Calculations on W in Fm-3m with PBEsol yield a lattice parameter a of 4.001 Å, a crystal density of 19.07 g/cc and a nearest-neighbor distance averaged over all atoms of 2.829 Å. When W (bcc, Im-3m) is measured, the density is 19.3 g/cm³ (wire). When W (γ (fcc, A1), Fm-3m) is measured, a = 4.13 Å (film, 298 K).